[r2SCAN with HSE06 band edges] 3C-SiC, Ti_{C}, at the chemical-potential limit giving the lowest formation energy, Δμ(Ti) = -1.56 eV, Δμ(C) = -0.54 eV (elemental references) (remark: an unsure finite-size correction; not checked against measurements): formation energy with Fermi level at valence band top (charge +3) = 4.42 eV